DFT results

With GGA-PBE, we obtain for a two-dimensional crystal of Na2ReI6 an electron affinity χ of 5.08 eV.

With revPBE, we obtain for ordered Ge0.5Sn0.5O2(001) surface [No. 14] (5.1 Å thick film) an electron affinity χ of 5.97 eV.

Calculations on the (11-20) surface of GaAlNP [P3m1] (7.0 Å film) with r²SCAN yield an electron affinity χ of 3.89 eV.

With GGA-PBE, we obtain for InGaAlSb3(100) surface [No. 44] (8.9 Å thick film) an electron affinity χ of 3.96 eV.

With GGA-PBE, we obtain for Al3P2As(010) surface [No. 44] (17.8 Å thick film) an electron affinity χ of 4.47 eV.

Calculations on ordered ScTa0.5Nb0.5O4(010) surface [No. 65] (10.4 Å thick film) with GGA-PBEsol yield an electron affinity χ of 5.14 eV.

With DFT-LDA, we obtain for the (100) surface of monoclinic InGaO3 [C2/m] (12.7 Å film) an electron affinity χ of 5.29 eV.

With WC, we obtain for Ga2AlNP2(11-20) surface [No. 156] (5.5 Å thick film) an electron affinity χ of 4.68 eV.